isolated slab with 2 metal-atom layers built from bulk ferroelectric Pca21 Hf$_{0.5}$Zr$_{0.5}$O$_2$ in the (111) orientation, polar axis c, Hf and Zr in alternate planes, with 4 × (O replaced by 2 F) on each face per 45 Å² cell; r2SCAN+rVV10 (remark: not checked against measurements; it may have no barrier to the lower form; only metastable); mean bond length of F bound to 1 cation (at the polarization's negative face): 1.88 Å; mean Bader charge of F bound to 1 cation (at the polarization's negative face): -0.64 e; mean d(M–F_2c) at the P⁻ surface: 2.08 Å; mean Bader charge q$_B$ of fluorine with 2 cation neighbours at the negatively polarised face: -0.72 e; mean d(M–F_3c) at the P⁻ surface: 2.20 Å; mean Bader charge q$_B$ of fluorine with 3 cation neighbours at the negatively polarised face: -0.77 e